With DD-RSH-CAM, we obtain for the $\mathrm{C_{Ga}}$ defect in GaAl$_3$P$_4$ (P$\bar{4}$3m, #215) (atomically ordered alloy) a minimum C–P interatomic distance in charge state +1 of 1.98 angstrom, an off-center distance of the C dopant, charge state +1 of 0.03 angstrom, a minimum C–P interatomic distance in charge state 0 of 2.01 angstrom, an off-center distance of the C dopant, charge state 0 of 0.02 angstrom, a minimum C–P interatomic distance in charge state -1 of 1.85 angstrom and an off-center distance of the C dopant, charge state -1 of 0.87 angstrom.